Simulation summary

1. α-WSi2, (001) face, 7.8 Å thick: GGA-PBEsol calculated Eg 0.00 eV; vs measured: WSi2 (hexagonal, P6222): band gap = 0.4 eV (film, thermal gap from intrinsic region above 800 K, metastable phase, sheet resistivity vs temperature)